Simulation summary

When C22H12N2O2S in P-1 (at 2 GPa) is calculated with HSE06+D3(BJ), the calculated minimum direct band gap is 1.397 eV.